Within r²SCAN+D3(BJ), a neutral Ba vacancy (site 1 of 2) in KBa2TlI6 in R3 (30-atom cell, from the pure elements) (remark: doubtful: it includes the strain energy of another functional's geometry) is found to have a defect formation energy of 7.6 eV. Within HSE06 hybrid DFT, a neutral oxygen vacancy (V_{O}) (site 2 of 2) in OZr2 in #162 (27-atom supercell, Zr-rich conditions) (remark: doubtful: it includes the strain energy of another functional's geometry) is found to have a defect formation energy of -0.2 eV. A neutral carbon-on-nitrogen antisite defect (C_{N}) in C2N2Nb3Ti in #139 (32-atom simulation cell, with respect to the elemental phases) was studied in r2SCAN meta-GGA, where its defect formation energy equals 1.0 eV. A neutral tellurium-on-selenium antisite defect (Te_{Se}) (next to 4 Zn) in Hg2Se2Te5Zn5 in #1 (28-atom simulation cell, with respect to the elemental phases) was studied in AM05 (remark: doubtful: it includes the strain energy of another functional's geometry), where its defect formation energy equals 0.3 eV. A neutral gallium vacancy (V_{Ga}) (14-fold site) in Co5Ga3 in #65 (32-atom supercell, Co-rich conditions) was studied in BEEF-vdW (remark: doubtful: it includes the strain energy of another functional's geometry), where its defect formation energy equals 1.7 eV. A neutral hafnium vacancy (V_{Hf}) (11-fold site) in Hf6NbSn2 in #157 (27-atom simulation cell, with respect to the elemental phases) was studied in MACE-MPA-0 (machine-learned potential) (remark: doubtful: it relaxed to a cell whose proportions differ from the given one's by over 8%), where its defect formation energy equals 2.3 eV. A neutral Pd vacancy in Ti2MoPd in Fm-3m (32-atom cell, from the pure elements) was studied in optB86b-vdW (remark: doubtful: it includes the strain energy of another functional's geometry), where its defect formation energy equals 3.4 eV. A neutral native tin interstitial (Sn_{i}) in Fe3Sn4 in #12 (28-atom supercell, Fe-rich conditions) was studied in PET-OMat-S (machine-learned potential), where its defect formation energy equals 1.7 eV. Within r²SCAN+rVV10+SOC, a neutral selenium-on-tin antisite defect (Se_{Sn}) in Pb3SSe3Sn in #1 (32-atom simulation cell, with respect to the elemental phases) (remark: doubtful: it includes the strain energy of another functional's geometry) is found to have a defect formation energy of 1.9 eV. Within DFT (PBEsol), a neutral cadmium vacancy (V_{Cd}) (site 2 of 3) in Cd4Mg3O8Zn in #25 (32-atom simulation cell, with respect to the elemental phases) is found to have a defect formation energy of 3.4 eV. Within r2SCAN meta-GGA, a neutral native thallium interstitial (Tl_{i}) in BaIO6Tl in #149 (27-atom simulation cell, with respect to the elemental phases) is found to have a defect formation energy of 1.4 eV. A neutral niobium vacancy (Vac_{Nb}) in N4NbTa2V in #25 (32-atom simulation cell, with respect to the elemental phases) was studied in DFT (PBEsol), where its defect formation energy equals 4.3 eV. A neutral sulfur-on-silicon antisite defect (S_{Si}) in S5Sc5Si in #12 (44-atom simulation cell, with respect to the elemental phases) was studied in DFT-LDA (remark: doubtful: it includes the strain energy of another functional's geometry), where its defect formation energy equals -3.1 eV. A neutral strontium-on-aluminum antisite defect (Sr_{Al}) in Al2S4Sr in #66 (28-atom simulation cell, with respect to the elemental phases) was studied in DFT (PBEsol), where its defect formation energy equals 1.1 eV. A neutral selenium vacancy (V_{Se}) in Pd3Se4Y in #223 (32-atom simulation cell, with respect to the elemental phases) was studied in DFT (PBEsol), where its defect formation energy equals 2.4 eV. Within HSE06 hybrid DFT, a neutral chlorine-on-nitrogen antisite defect (Cl_{N}) in C2ClN2NiRb in #139 (28-atom simulation cell, with respect to the elemental phases) is found to have a defect formation energy of 5.7 eV. The neutral lithium interstitial (Li_{i}) in Hf2InPt2Sb in #43 (24-atom simulation cell, with respect to the elemental phases) was studied in r2SCAN meta-GGA, where its defect formation energy equals 0.7 eV. A neutral Sb vacancy in AuInSb in F-43m (48-atom cell, from the pure elements) was studied in r2SCAN meta-GGA (remark: doubtful), where its defect formation energy equals -0.6 eV. Within DFT-LDA, a neutral Zn vacancy in Cd3ZnS2Te2 in P3m1 (32-atom cell, from the pure elements) (remark: doubtful: it includes the strain energy of another functional's geometry) is found to have a defect formation energy of 2.6 eV. The neutral nitrogen interstitial (N_{i}) in Au2NbZn3 in #123 (24-atom simulation cell, with respect to the elemental phases) was studied in DFT (PBEsol), where its defect formation energy equals -0.7 eV. A neutral ruthenium vacancy (V_{Ru}) (11-fold site) in P4Ru6Zr in #187 (33-atom simulation cell, with respect to the elemental phases) was studied in HSE06 hybrid DFT (remark: doubtful: it includes the strain energy of another functional's geometry), where its defect formation energy equals 2.1 eV. A neutral palladium vacancy (V_{Pd}) (next to 6 Ba and 1 Rh) in AuBa6Pd2Rh in #146 (30-atom simulation cell, with respect to the elemental phases) was studied in r²SCAN+SOC (remark: doubtful: it includes the strain energy of another functional's geometry), where its defect formation energy equals 0.7 eV. Within r2SCAN meta-GGA, a neutral Ga-on-Si antisite in CdGa2SiO6 in P-3m1 (40-atom cell, from the pure elements) is found to have a defect formation energy of 1.9 eV. Within BEEF-vdW, a neutral gallium vacancy (V_{Ga}) (4-fold site) in Ga2LaNiRu in #129 (30-atom simulation cell, with respect to the elemental phases) (remark: doubtful: it includes the strain energy of another functional's geometry) is found to have a defect formation energy of 1.4 eV. Within SevenNet-0 (machine-learned potential), a neutral oxygen vacancy (V_{O}) (site 2 of 3) in Ge3O8Sn in #12 (36-atom simulation cell, with respect to the elemental phases) is found to have a defect formation energy of 3.9 eV. A neutral selenium-on-cadmium antisite defect (Se_{Cd}) (site 3 of 4) in Cd4S4SeZn in #8 (30-atom simulation cell, with respect to the elemental phases) was studied in r²SCAN+D4, where its defect formation energy equals 3.3 eV. The neutral hydrogen interstitial (H_{i}) in Ag3Au12Pd in #123 (32-atom simulation cell, with respect to the elemental phases) was studied in r2SCAN meta-GGA, where its defect formation energy equals 0.7 eV. The neutral nitrogen interstitial (N_{i}) in AuSr2 in #140 (24-atom supercell, Au-rich conditions) was studied in r²SCAN+D4, where its defect formation energy equals -1.5 eV. A neutral arsenic-on-indium antisite defect (As_{In}) (site 5 of 7) in As5GaIn7Sb3 in #160 (48-atom simulation cell, with respect to the elemental phases) was studied in r²SCAN+rVV10 (remark: doubtful: it includes the strain energy of another functional's geometry), where its defect formation energy equals 2.1 eV. Within MACE-MPA-0 (machine-learned potential), a neutral magnesium vacancy (V_{Mg}) in Ir2MgO6 in #136 (36-atom simulation cell, with respect to the elemental phases) is found to have a defect formation energy of 6.5 eV. A neutral selenium vacancy (V_{Se}) in Ag2BaInSe4 in #121 (32-atom simulation cell, with respect to the elemental phases) was studied in DFT (PBEsol), where its defect formation energy equals 1.1 eV. Within r²SCAN+rVV10, a neutral niobium vacancy (Vac_{Nb}) (next to 12 Nb and 2 V) in Nb7V in #139 (32-atom supercell, V-rich conditions) is found to have a defect formation energy of 3.1 eV.